Q: What does TM give for Ag₅Cu intermetallic (space group P4/mmm)?
A: The formation energy is 0.0 eV per atom.